DFT results

r2SCAN predicts that AcCoGeH in No. 129 has a formation energy from the elements of -0.59 eV atom⁻¹.